Calculated properties

PBE+D3(BJ) predicts that a freestanding sheet of Nb1 S4 W1 (Cm) (1 layer) has a calculated bandgap of 0.0 eV.
PET-OMAD-S (machine-learned potential) gives ThCr2Si2-type BaRh₂As₂(101) (7.7 Å film) a surface energy per unit area of 0.9 J/m2.
DFT (PBE) predicts that In1 Ni2 Sb1(100) (Pmn2₁) (5.7 Å film) has an average nearest-neighbor distance of 2.539 Å, a z_max − z_min of the slab's atomic positions of 4.173 Å and a smallest interatomic separation of 2.477 Å.
DFT-LDA predicts that Cd2 Se1 Te1(112̄0) (P3m1) (6.7 Å film) has a CBM depth below vacuum of 4.0 eV.
DFT (PBEsol) gives Al2 Nb1 O8 Ta1 (P2) a mean atomic volume of 10 Å3/atom.
DFT (PBEsol) predicts that C2 Hf1 Si1(112̄0) (P6₃mc) (5.0 Å film) (remark: doubtful: it includes the strain energy of another functional's geometry) has a surface energy per unit area of 1.8 J/m2.
HSEsol predicts that a chlorine atom occupying a sulfur lattice site in a sheet of molybdenum disulfide (12.5% Cl) (remark: doubtful) has a work function of 4.1 eV.
r2SCAN meta-GGA predicts that Ta substituting for Sn in HfSnO4 (P-4m2) (1 in 4) has a lattice constant a of 3.591 Å, a c lattice constant of 5.227 Å, an average distance from the impurity site to the 4 nearest atoms of 2.012 Å and a relative change in mean atomic volume of -0.127 %.
DFT (PBEsol) gives ScAlN2 (R-3m) a lattice constant a of 3.031 Å, a c lattice constant of 14.68 Å, a theoretical density of 4.264 g/cm3, an average nearest-neighbor distance of 2.110 Å and an average bond length from Sc to its 6 closest atoms of 2.189 Å.
DFT (PBE) gives a neutral arsenic vacancy in lithium arsenide (Fm3̄m) (64-atom cell) (remark: doubtful) a net μ_spin per cell of 0.250 Bohr magnetons and a maximum local spin moment of 0.003 Bohr magnetons.
DFT (PBEsol) gives Mg1 Te2 Zn1 (R3m) a mean atomic volume of 31 Å3/atom.
DFT (PBE) predicts that Ag3 Nb1 O4 (C2/c) has an effective mass of electrons of 1.85 m0.
DFT (PBEsol) predicts that the neutral fluorine self-interstitial in potassium hexafluorotitanate (P3̄m1) (27-atom cell) has a calculated widest band gap in the vicinity of the Fermi level of 3.839 eV and a calculated HOMO-LUMO gap of 0.827 eV.
DFT-LDA gives the (010) surface of Li2CrO3 (Cc) (4.2 Å film) a total magnetic moment per atom of 0.3 μB/atom.
Stillinger-Weber (force field) predicts that zinc selenide(110) (12.0 Å film) has a surface energy per unit area of 1.0 J/m2. In experiments on it, the surface energy is 0.6 J/m² ((110) face, fracture energy, fracture experiments).
DFT (PBE) predicts that S2 Se2 Te1 Zn5 (I4̄m2) has a C33 of 79.05 GPa, a C44 of 37.18 GPa, a Hill-averaged Poisson ratio of 0.295, a vL (polycrystal) of 4.439 km s⁻¹, an aggregate shear-wave velocity VS of 2.395 km s⁻¹ and a ΘD (elastic) of 278.8 K.
DFT (PBEsol) predicts that Al2 Li1 Rh1 (I4/mmm) (under +2% of biaxial strain in the (001) plane) has a D(E) averaged from about 0.4 eV below to about 0.4 eV above EF of 0.374 states/eV per atom.
PET-OMAD-S (machine-learned potential) gives ZrTa4C5 (R-3m) a bulk elastic modulus of 287 GPa.
DFT (PBE) gives rocksalt lithium iodide(110) (8.5 Å film) an IP of 6.0 eV. In experiments on LiI (Fm-3m), the ionisation energy is 7.3 eV (photoemission threshold).
DFT (PBEsol) predicts that a thallium atom occupying a tin lattice site (3-fold site) in Ge1 Se1 Sn2 Te2 (P3m1) (1 in 8) has a calculated HOMO-LUMO gap of 0.000 eV.
DFT (PBE) gives In1 K1 S2(112̄0) (R3̄m) (7.9 Å film) a surface energy per unit area of 0.1 J/m2.
DFT (PBEsol) gives Pt2GeSi (Pmma) a D(E) averaged from about 0.4 eV below to about 0.4 eV above EF of 0.190 states/eV per atom.
PBEsol+D3 predicts that Ge1 O8 Si2 Sn1 (P1) has a ΔHf of -2.0 eV atom⁻¹.
HSE06@PBE gives Ge1 O4 Sn1(010) (Cmmm) (13.1 Å film) a CBM depth below vacuum of 6.3 eV.